First-principles data

[Meep, on r2SCAN with the gap of HSE06] Sc3ZrCoRh3SbTe3 in Cm, gap: HSE06, wavelength: 450, period: 100, width: 30, height: 150: ER of the wire-grid polarizer (WGP) at 450 nm = 30.2 dB, wire grid polarizer transmission (450 nm) = 72 %
[Meep, on r2SCAN] FeB4 in Pnnm, gap: HSE06, wavelength: 450, period: 100, width: 30, height: 150: ER of the wire-grid polarizer (WGP) at 450 nm = 25.3 dB, wire grid polarizer transmission (450 nm) = 75 %